Simulation summary

NbCo2As3 (space group P-6m2) by r2SCAN+rVV10 => atomic volume 14.8 Å³ per atom
Mg2ZnO3 (space group No. 160) by r²SCAN => atomic volume 11.8 Å³ per atom
SrNiN (space group No. 62) by r²SCAN => atomic volume 17.4 Å³ per atom
NiAl3SiN5 (space group P-42m) by r²SCAN => atomic volume 10.0 Å³ per atom
MgPdV2O6 (space group C2/m) by r2SCAN+U => atomic volume 12.3 Å³ per atom
BiNbSbSe6 (space group P1) by r2SCAN+rVV10 => atomic volume 25.9 Å³ per atom
Ni2Au (space group Fd-3m) by r²SCAN => atomic volume 12.7 Å³ per atom
Ni3TlBiS2 (space group No. 166) by r²SCAN => atomic volume 17.5 Å³ per atom
CaAlO2 (space group No. 88) by r²SCAN => atomic volume 18.0 Å³ per atom
TiTa2AgZnSn2Ge (space group No. 8), spin-restricted by r²SCAN => atomic volume 19.1 Å³ per atom
Ga2NbO5 (space group No. 9) by r²SCAN => atomic volume 11.8 Å³ per atom
ScZr3Fe2Ru2Sn4 (space group No. 6) by r²SCAN => atomic volume 19.3 Å³ per atom
SrCaSn4 (space group No. 164) by r²SCAN => atomic volume 31.8 Å³ per atom
Nb2NiPd9 (space group No. 139) by PBEsol => atomic volume 14.6 Å³ per atom
Ba2PdTeO6 (space group No. 87) by r²SCAN => atomic volume 14.5 Å³ per atom
Li2Ni3O5 (space group C2/m) by r2SCAN+U => atomic volume 8.5 Å³ per atom